First-principles data

Crystal; Space group; System; Theory; Remark; Result
clean Cu(100); -; "surface Cu atom (bonded to 8 Cu, and to Cl of the adsorbate; 0.1 Å above the adsorbate-free surface's top heavy atom; one of 3 alike) beside reacted SiHCl3 (split into Cl2HSi (on Cu) and Cl (on Cu)), areal coverage of 0.99 per square nanometer"; r2SCAN on r2SCAN+rVV10 geometries; other products may be lower; "Q_Bader of Cu (ground state) 0.14 e; Bader charge on Cu in the core-hole state, including the charge of the hole 0.61 e"
Cu2O; Pn-3m; Mg on Cu's site next to Mg on Cu's site, charge +2, atom: Cu with 2 O at 2.05 to 2.08 Å and 4 Cu at 2.31 to 2.55 Å, part of the defect; r2SCAN meta-GGA; -; "QTAIM atomic charge of Cu in the ground state 0.39 e; Bader charge difference Δq of Cu (defective minus pristine crystal) -0.16 e"
ZrSi2; Cmcm; Cu on Si's site, the lowest of the inequivalent sites; r2SCAN meta-GGA; -; "net Bader charge of copper -0.83 e; local magnetic moment on Cu 0 μ_B; relaxation volume -0.2 Å3; d_min(Cu-Si) 2.27 Å; d_min(Cu-Zr) 2.76 Å"
Al3Ni2; P-3m1, trigonal; vacancy-assisted Cu migration, substituting for Ni, as a complex with a vacant Ni site; r2SCAN meta-GGA; -; "QTAIM (Bader) net atomic charge of Cu at the saddle point -2.17 e; m_Cu at the TS 0 μ_B; transition-state relaxation volume 7.0 Å3; shortest Cu–Al separation in the transition-state geometry 2.40 Å; shortest Cu–Ni separation in the transition-state geometry 2.67 Å"
Al3Ru2; I4/mmm, tetragonal; vacancy-assisted Cu migration, substituting for Ru, as a complex with a vacant Ru site; r2SCAN meta-GGA; -; "Bader charge of Cu in the lowest-energy configuration -1.14 e; m_Cu, lowest-energy state 0 μ_B; ground-state relaxation volume -1.6 Å3; d_min(Cu-Al) in the lowest-energy configuration 2.54 Å; d_min(Cu-Ru) in the lowest-energy configuration 2.85 Å"